| Crystal | Space group | Case | Method | Remark | Result |
|---|---|---|---|---|---|
| Hf$_2$RuAu$_6$ | C2/m | - | MVS | - | density of states within about 0.2 eV of the Fermi energy 0.356 states/eV per atom |
| MgGaSnN3 (magnesium gallium tin nitride) | Cc, no. 9 | neutral Mg-on-Sn antisite, 36-site supercell, all Δμ = 0 relative to the elemental phases | r²SCAN+rVV10 | doubtful: it includes the strain energy of another functional's geometry | defect formation energy 1.94 eV |
| (110)-oriented C11b Zr$_2$Cu surface | - | 11.3 Å slab | r2SCAN | - | WF 3.83 eV |
| LaAuO$_3$ | P2$_1$/m | - | r²SCAN+rVV10 | - | harmonic average of the effective mass of holes over crystal directions 1.860 m0 |